{"compound": "HfMnGe", "space_group": "Pnma, orthorhombic", "method": "r2SCAN meta-GGA", "minimal coincident interface area (MCIA) with Si(001) at 2% tolerance [Å²]": 30, "epitaxial strain on Si(001) (best simple match) [%]": 1.0}